{"formula": "lanthanum borogermanate stillwellite", "sg": "P3₁, #144", "case": "valence-band holes", "xc": "r2SCAN + SOC", "Seebeck coefficient at 600 K and a carrier concentration of 1e+18 cm⁻³ [μV/K]": 748, "Seebeck coefficient at 600 K and a carrier concentration of 1e+19 cm⁻³ [μV/K]": 550, "Seebeck coefficient at 600 K and a carrier concentration of 1e+20 cm⁻³ [μV/K]": 351, "Seebeck coefficient at 600 K and a carrier concentration of 1e+21 cm⁻³ [μV/K]": 142}